Simulation summary

Formula & Space group & Case & Method & Remark & Result \\
\hline
ScCdAsSe & R3m, #160 & with the lattice vectors of CdYAsSe & r2SCAN & - & average distance from each atom to its closest neighbor 2.678 angstrom; average Sc-site bond length (4 nearest neighbors) 2.698 angstrom \\
AlSc2YN4 & R3m, #160 & - & CAM-B3LYP & - & theoretical E_gap 4.42 eV \\
Ga4P3N & Cm, #8 & - & PBEsol & - & bulk modulus 95 GPa \\
VCuO3 & Cm, #8 & - & HSE06 & - & theoretical lowest direct band-gap energy E_dir 2.163 eV \\
RuCoPbO6 & P312 & at 8 GPa & r2SCAN & - & a-axis lattice constant 4.949 angstrom; lattice parameter c 4.550 angstrom; mass density 7.971 g/cm^3; average distance from each atom to its closest neighbor 1.905 angstrom \\
GaAuNi2 & P4/mmm, #123 & - & HSE06 & - & volume per atom 13.0 Å3/atom \\
Pd2PtIn & P4/mmm, #123 & - & PBEsol & without LO-TO splitting & highest phonon wavenumber at q = 0 (without LO–TO splitting) 200 cm⁻¹ \\
Cd4Zn2STe5 & P3m1 & - & Stillinger-Weber (force field) & - & bulk modulus 49 GPa \\
Ag3NaCl3Br & P4/mmm, #123 & - & AM05 & - & direction-averaged optical dielectric constant 4.732; directionally averaged long-wavelength refractive index 2.175 \\
VPt & Pm-3m & - & OFR2 & - & net magnetization 1.13 μ_B/atom \\
SnCu4SiS6 & Cm, #8 & - & r2SCAN & - & volume per atom 18.7 Å3/atom \\
Ga2Li2S3Se & C2, #5 & - & SevenNet-0 (machine-learned potential) & - & bulk modulus 36 GPa \\